Computed values

DFT-r2SCAN predicts that ordered LaGa1.5Al1.5 (space group #187) has a C11 of 106 GPa, a C12 of 47.4 GPa, a C13 of 37.9 GPa, a C33 of 159 GPa and a C44 of 63.4 GPa.